We ran r2SCAN+U on Mg(VO)₂(PO₄)₂ in C2/m and found that its electron mass (along c) is 10 m_e and its electron mass (normal to the bc plane) is 45 m_e.
We ran r2SCAN on RuIrF₆ in P312 and found that its electron mass (in the ab plane) is 30 m_e.
When Ba₈AuSb₅ in I4̄ is calculated with r2SCAN+rVV10, the electron mass (in the ab plane) is 17 m_e and the electron mass (along c) is 0.50 m_e.
We ran r2SCAN on ZnZrO3 in R-3c and found that its electron mass (in the ab plane) is 0.40 m_e and its electron mass (along c) is 0.90 m_e.
When C₈H₁₀Br₂N₆O₂Zn in P1̄ is calculated with r2SCAN+rVV10, the electron mass (at 2° from b) is 4.8 m_e and the electron mass (at 9° from a) is 18 m_e.
When Pu2OBr8 in Immm is calculated with r2SCAN+rVV10, the electron mass (along a) is 4.1 m_e.
We ran r2SCAN+rVV10 on C2H5Cl3O in Pca21 and found that its electron mass (along c) is 7.9 m_e, its electron mass (along a) is 26 m_e and its electron mass (along b) is 35 m_e.
When C₇H₁₂Cl₂O in P1̄ is calculated with r2SCAN+rVV10, the electron mass (at 12° from a) is 3.9 m_e, the electron mass (at 3° from b) is 5.8 m_e and the electron mass (at 8° from the normal to the ab plane) is 18 m_e.